First-principles data

With RPBE//rev-vdW-DF2, we obtain for the reaction 9 Mo(s) + SiH(CH3)3(g) → Mo3Si(s) + 3 Mo2C(s) + 5 H2(g) (remark: not checked against measurements) a reaction energy (electronic) of 0.43 eV, a ΔrG at 200 °C, pi = 1 bar for every gas of -2.45 eV, a ΔrG at 300 °C, pi = 1 bar for every gas of -2.85 eV and a ΔrG at 400 °C, pi = 1 bar for every gas of -3.28 eV.
With PBE0-D3(BJ)/SMD//B3LYP-D4, we obtain for the conversion of [Si(OH)3(SiH2BH3)]⁻ and CH3C(O)OOH to [Si(OH)3(OSiH2BH3)]⁻ and CH3COOH in water (undissociated molecules at 1 mol/L in pure water, no explicit solvent) (remark: checked against only a few measurements) a ΔG_rxn at 25 °C of -522.7 kJ mol⁻¹.
With r2SCAN+rVV10, we obtain for V_O defect in the interface region of a-HfO2 on a-Al2O3 (0.1 Å into the amorphous Al2O3 from interface 1, total charge 0, reaction: the O vacancy + H2 → 2 H on its cations) (remark: one path at one site in one model; more than one step, with one saddle converged; a lower spin state wasn't relaxed; not checked against measurements) a TS energy referenced to the separated reactants, neutral site and gas-phase H2 of 0.53 eV.
With r2SCAN+rVV10, we obtain for the etch step (*O)2SiF2 + COF2(g) → (*O)SiF3 + *OCOF (COF2 breaking the Si-O back bond; once the site has reacted with 1 HF) on SiO2 (amorphous, OH surface density 4.1/nm²) (at the Si that starts bonded to F at 1.57, F at 1.58, O at 1.59 and O at 1.61 Å, whose 1.61 Å bond breaks, 1.45 nm² cell) (remark: one patch of a glass that a learned potential made; one site of one small amorphous model; the surface is metastable, as it has a lower form) a μ⊥(products adsorbed) − μ⊥(initial surface) per cell, positive toward the vacuum of -0.44 e Å.
Calculations on the reaction MoO2Br2* → MoOBr2* + O* on Mo(110) precovered with 10.7 Si per nm² (1.12 nm² cell) with rev-vdW-DF2 (remark: this method missed its lab check on clean surfaces' barriers; the barrier may be far too high, as the path may not begin at the reactant's lowest pose; only an estimate, as no saddle converged) yield an apparent activation energy relative to the gas-phase reactant of -1.50 eV and a ΔΔE_TS (covered − clean, each vs. gas phase) of 3.58 eV.
With DFT-PBEsol, we obtain for a superlattice of alternating rutile TiO2 and HfO2 layers in the (001) orientation (3 and 1 cation planes in turn, stress-free, space group Imma) (remark: not checked against measurements) a lowest zone-centre optical mode frequency (24-atom cell, LO–TO splitting neglected) of 52 1/cm and a frequency of the hardest optical Γ mode in the 24-atom cell with no LO-TO correction of 804 1/cm.
Calculations on a Zn atom (neighbours O at 1.93, 1.93, 1.98 and 2.11 Å; nearest metal Zn at 2.81 Å) in In-Ga-Zn oxide (amorphous, 1:1:2 metal atomic ratio) (defect-free, quenched sample 2) with r2SCAN ΔSCF (remark: not checked against measurements; a learned potential made the glass) yield a Zn 2p binding energy relative to the average for zinc in the defect-free film of 0.06 eV.
With rev-vdW-DF2, we obtain for Al(acac)(CH3)2(ads) on Ru(10-15) (acac: acetylacetonate) (remark: some starts fell apart, so it may be short-lived) a minimum bond length from adsorbed-species aluminum to surface ruthenium of 2.63 angstrom, a minimum bond length from adsorbed-species carbon to surface ruthenium of 2.17 angstrom, a minimum bond length from adsorbed-species oxygen to surface ruthenium of 2.14 angstrom, a r_max(Al–C), adsorbate-internal bonds of 2.33 angstrom, a d_max(C-C) within the adsorbate of 1.51 angstrom and a r_max(C–O), adsorbate-internal bonds of 1.38 angstrom.